{"formula": "NiSi", "sg": "Pnma", "case": "defect complex of Al_Si with off-centre C_Ni, MnP type structure, 96-site supercell, 4.13 Å apart, on lattice sites 3.48 Å apart, sharing 1 host neighbour, C beside 4 Si and 1 Ni", "xc": "DFT-r2SCAN", "excess relaxation volume of the pair over the two separated defects combined [Å3]": 0.4, "maximum host-atom displacement [Å]": 0.67, "q_Bader(Al) [e]": 1.96, "d_min(Al-Ni) [Å]": 2.38, "distance of the aluminum atom from its nominal lattice position [Å]": 0.11, "q_Bader(C) [e]": -2.54}
{"formula": "Mo", "sg": "Im-3m", "case": "interstitial-substitutional C-P pair (P on the Mo site), 108-site supercell, 1.76 Å apart, sharing no host neighbours, C beside 5 Mo", "xc": "DFT-r2SCAN", "excess relaxation volume of the pair over the two separated defects combined [Å3]": -2.4, "maximum host-atom displacement [Å]": 0.18, "q_Bader(C) [e]": -1.75, "d_min(C-Mo) [Å]": 2.06, "q_Bader(P) [e]": -0.11, "d_min(P-Mo) [Å]": 2.48}